formula	theory	interface separation energy [J m⁻²]	shortest distance across the interface [Å]	work function difference (TaN minus TaTe₂) [eV]
Fm3̄m TaN(100) on C2/m TaTe₂(201̄)	r²SCAN+rVV10	1.39	2.86	-1.98